| crystal | space group | system | method | remark | formation energy [eV per atom] | experiment |
|---|---|---|---|---|---|---|
| VTi2MoSi8 (vanadium titanium molybdenum silicide) | P4/mmm | - | PET-OMat-S (machine-learned potential) | - | -0.41 | - |
| Pt2AlCu9 intermetallic | P4/mmm | - | optB86b-vdW | doubtful: it includes the strain energy of another functional's geometry | -0.15 | - |
| LiBiZr2O6 (lithium bismuth zirconium oxide) | R3 | - | r²SCAN | doubtful: it includes the strain energy of another functional's geometry | -2.87 | - |
| Cd2Li2NP | R3m | - | r2SCAN+rVV10 | doubtful: it includes the strain energy of another functional's geometry | -0.26 | - |
| In3GaP4 | I-43m | - | PET-MAD-S 1.6 (machine-learned potential) | - | 0.13 | - |
| Al3PAs2 | P3m1 | - | r²SCAN | doubtful: it includes the strain energy of another functional's geometry | -0.67 | - |
| PdSe (palladium selenide) | F-43m | - | PBE | doubtful: it includes the strain energy of another functional's geometry | -0.04 | - |
| BaSrZr2O6 | P4/mmm | - | PBE | doubtful | -3.27 | - |
| Pb2BiVO6 (lead bismuth vanadium oxide) | Pmm2 | - | PBEsol | - | -1.59 | - |
| NbCo2 intermetallic | Fd-3m | - | r2SCAN+rVV10 | doubtful: a missing or small moment may come from starting with too little spin, or none | -0.01 | formation enthalpy -13.7 kcal/mol (298 K) |
| Ce4AuAgCu2 intermetallic | Pmmm | - | PBE | - | -0.19 | - |
| NiIrGeSi | Pmn21 | - | PBE | - | -0.42 | - |
| LiPtCdGa | F-43m | - | PET-OMAD-S (machine-learned potential) | - | -0.50 | - |
| ZrNF | F-43m | - | PBEsol | - | -2.42 | - |
| Pb2Sn2Se3Te | Pmmm | - | PET-OMat-S (machine-learned potential) | - | -0.45 | - |
| SnGe3SSe3 | Pm | - | rev-vdW-DF2 | - | -0.33 | - |
| Sc2Ga2AlN5 | C2/m | - | r²SCAN | - | -1.20 | - |
| β-InSe | - | - | r²SCAN | doubtful: it includes the strain energy of another functional's geometry | -0.67 | InSe (phase not stated): formation enthalpy -28.2 kcal/mol (298 K, combustion calorimetry) |
| NbNi9Zn2 | P4/mmm | - | rSCAN | doubtful: it includes the strain energy of another functional's geometry | -0.19 | - |
| SnSiC2 | Pmm2 | - | PBEsol | doubtful: it includes the strain energy of another functional's geometry | 0.74 | - |
| ZrSiO4 | I41/amd | - | MACE-MPA-0 (machine-learned potential) | - | -3.28 | formation enthalpy -2023.8 kJ/mol (zircon, 298 K) |
| Mo2PtSe2Te4 | P3m1 | - | PBEsol | doubtful: it includes the strain energy of another functional's geometry | -0.17 | - |
| BaHfS3 (barium hafnium sulfide) | P3m1 | - | PET-MAD-S 1.6 (machine-learned potential) | - | -1.83 | - |
| Ta3W2Al5 | P4/mmm | - | LDA | - | -0.08 | - |
| Rb2PbCuBr6 (rubidium lead copper bromide) | Fm-3m | - | r²SCAN | - | -1.34 | - |
| L10 PdCo | - | - | PBEsol | - | 0.09 | - |
| Fe2Ni3 | R-3m | - | MACE-MPA-0 (machine-learned potential) | - | 0.03 | - |
| ZnSn3 intermetallic | P63/mmc | - | r²SCAN | - | 0.28 | - |
| Pd2GeSi | Pmma | - | PET-OMat-S (machine-learned potential) | - | -0.43 | - |
| TaNbMoSi6 (tantalum niobium molybdenum silicide) | P2221 | P2221 ordered phase, 0% dissimilar pairs | LAK | doubtful: it includes the strain energy of another functional's geometry | -0.38 | - |
| CsScBr3 (cesium scandium bromide) | P63/mmc | - | PBE | doubtful: it includes the strain energy of another functional's geometry | -1.76 | - |
| Ca2CdGe | Fmmm | - | MS2 | doubtful: it includes the strain energy of another functional's geometry | -0.43 | - |